Calculated properties

Within r²SCAN, Cs2FeCuH6 (P-3m1) is found to have a hole eff. mass (c direction) of 2.5 m_0.
Within r²SCAN, In(SeO3)(OH) (No. 2) is found to have a m*_h (18° off [101]) of 4.9 m_0, a m*_h (10° off [11−1]) of 5.8 m_0 and a m*_h (25° off [1−1−1]) of 6.8 m_0.
Within r²SCAN, Y2Cu2O2TeSe (P4mm) is found to have an in-plane (ab) hole effective mass of 0.44 m_0 and a hole eff. mass (c direction) of 3.0 m_0.
Within r2SCAN+rVV10, Cs3TmBi2Se6 (C2/m) is found to have a valence-band hole effective mass at an angle of 3° to a of 0.62 m_0, a hole effective mass along b of 0.67 m_0 and a m* of holes at 3° from the normal to (001) of 4.6 m_0.
Gd4O4(BO3)Cl (No. 14) was studied in r²SCAN, where its hole effective mass along b equals 2.6 m_0 and its m* of holes at 10° from the normal to (001) equals 12 m_0.
NpBr3Cl (No. 51) was studied in r2SCAN+rVV10, where its hole effective mass along b equals 3.1 m_0, its hole eff. mass (c direction) equals 38 m_0 and its effective mass of holes in the a direction equals 39 m_0.
CaHfV2O8 (I-4m2) was studied in r²SCAN, where its in-plane (ab) hole effective mass equals 3.9 m_0 and its hole eff. mass (c direction) equals 8.0 m_0.
Within r2SCAN+rVV10, NiB12H12 (No. 15) is found to have a valence-band hole effective mass at an angle of 3° to a of 3.0 m_0, a hole effective mass along b of 4.5 m_0 and a m* of holes at 3° from the normal to (001) of 8.2 m_0.
Within r2SCAN+rVV10, C21H36O8 (No. 1) is found to have an effective mass of holes at 5° to the b-axis of 31 m_0.
LiFe2I2Br6 (P-1) was studied in r2SCAN+U+rVV10, where its effective mass of holes at 5° to the b-axis equals 1.6 m_0 and its effective hole mass along a direction tilted 4° from the c axis equals 8.2 m_0.
Within r2SCAN+U, GdCrTeO6 (No. 163) is found to have an in-plane (ab) hole effective mass of 5.5 m_0 and a hole eff. mass (c direction) of 13 m_0.
Within r²SCAN, silver indium pyrophosphate (No. 14) is found to have an effective hole mass along a direction tilted 16° from the c axis of 7.5 m_0, a hole effective mass along b of 11 m_0 and a m* of holes at 16° from the normal to (100) of 20 m_0.
Within r²SCAN, Na2PdF5 (C2/m) is found to have a hole effective mass along b of 0.20 m_0 and a hole eff. mass (c direction) of 26 m_0.
C20H28N2O10 (P-1) was studied in r2SCAN+rVV10, where its valence-band hole effective mass at an angle of 8° to a equals 6.4 m_0, its effective mass of holes at 20° to the b-axis equals 23 m_0 and its m* of holes at 10° from the normal to (001) equals 44 m_0.
Ba4InTe5 (No. 79) was studied in r2SCAN+rVV10, where its in-plane (ab) hole effective mass equals 2.5 m_0 and its hole eff. mass (c direction) equals 3.5 m_0.
C12H13ClN2O (No. 31) was studied in r2SCAN+rVV10, where its effective mass of holes in the a direction equals 1.2 m_0.
Within r2SCAN+rVV10, Ag2HgSnTe3S (No. 8) is found to have a m* of holes at 11° from the normal to (100) of 0.24 m_0, an effective hole mass along a direction tilted 11° from the c axis of 0.93 m_0 and a hole effective mass along b of 1.5 m_0.
Cs3RbCd2Ge2 (No. 6) was studied in r²SCAN, where its m*_h (14° off [10−1]) equals 0.86 m_0, its hole effective mass along b equals 2.1 m_0 and its m*_h (12° off [101]) equals 2.8 m_0.
Within r²SCAN, hafnium pyroarsenate (No. 15) is found to have a hole effective mass along b of 3.2 m_0, a m*_h (12° off [10−1]) of 3.4 m_0 and a m*_h (7° off [101]) of 20 m_0.
BaSrIn2Cl6 (No. 146) was studied in r2SCAN+rVV10, where its in-plane (ab) hole effective mass equals 2.1 m_0 and its hole eff. mass (c direction) equals 2.2 m_0.
MgSiSe3 (P21/c) was studied in r2SCAN+rVV10, where its effective hole mass along a direction tilted 6° from the c axis equals 1.2 m_0, its hole effective mass along b equals 1.2 m_0 and its m* of holes at 6° from the normal to (100) equals 4.1 m_0.
Within r²SCAN, Nd4Si3S12 (No. 161) is found to have an in-plane (ab) hole effective mass of 2.8 m_0 and a hole eff. mass (c direction) of 2.4 m_0.
Within r2SCAN+rVV10, CsAuS2 (No. 127) is found to have an in-plane (ab) hole effective mass of 1.3 m_0 and a hole eff. mass (c direction) of 1.1 m_0.
BaFeBP2O9 (No. 2) was studied in r2SCAN+U, where its m*_h (17° off [1−11]) equals 13 m_0 and its m*_h (24° off [111]) equals 47 m_0.
Sr6Pt(CN2)2N3 (No. 18) was studied in r²SCAN, where its hole eff. mass (c direction) equals 7.3 m_0 and its hole effective mass along b equals 9.1 m_0.
Within r2SCAN+rVV10, C6H15ClN2S (No. 2) is found to have a valence-band hole effective mass at an angle of 20° to a of 18 m_0 and a m* of holes at 19° from the normal to (001) of 41 m_0.
Within r2SCAN+rVV10, C2H5NO (No. 161) is found to have an in-plane (ab) hole effective mass of 7.3 m_0 and a hole eff. mass (c direction) of 7.4 m_0.
Within r2SCAN+rVV10, Tl2NpCl6 (No. 14) is found to have a valence-band hole effective mass at an angle of 2° to a of 12 m_0, a hole effective mass along b of 21 m_0 and a m* of holes at 2° from the normal to (001) of 43 m_0.
TlInCr2O8 (P-3m1) was studied in r²SCAN, where its in-plane (ab) hole effective mass equals 3.1 m_0 and its hole eff. mass (c direction) equals 5.6 m_0.
Ag2BAsS4 (No. 31) was studied in r²SCAN, where its hole eff. mass (c direction) equals 0.42 m_0, its hole effective mass along b equals 2.5 m_0 and its effective mass of holes in the a direction equals 3.3 m_0.
PbFePuO6 (P-31c) was studied in r2SCAN+U, where its in-plane (ab) hole effective mass equals 6.2 m_0 and its hole eff. mass (c direction) equals 1.4 m_0.
K3NdAc2Te6 (No. 12) was studied in r2SCAN+rVV10, where its m*_h (23° off [101]) equals 0.61 m_0, its hole effective mass along b equals 0.62 m_0 and its m*_h (19° off [10−1]) equals 2.1 m_0.